First-principles data

Within HSE06-D3(BJ)//r²SCAN+rVV10, a neutral S atom on Si's site in clean Si(001)-2x1, Ge top layer (surface supercell of 2.36 nm²) (remark: r2SCAN+rVV10 missed its lab check; includes a rearrangement of the surface; its electronic state is in doubt; may include the trapping of the dopant's carrier) is found to have a segregation energy from the ninth atomic layer to the fourth atomic layer (under a dimer row) (negative if favourable) of -1.39 eV.